DFT results

formula, symmetry, theory, remark, result
KBaMo6S6, P-6, DFT-PBEsol, without LO-TO splitting, maximum zone-center phonon frequency (no LO-TO splitting) 353 1/cm
MoSbF6, R-3, DFT-r2SCAN, -, largest atomic spin magnetic moment 2.592 Bohr magnetons
Re2MoTe6, C2/m, DFT-HSE06, -, calculated band-gap energy 0.00 eV
ordered Mg0.2Zn0.8S0.2Se0.8, I-4m2, DFT-PBEsol, -, bulk modulus B_0 64 GPa